First-principles data

V₂Sn₃Se₁₀ (space group No. 12) was studied in HSEsol, where its computed E_g equals 0.00 eV.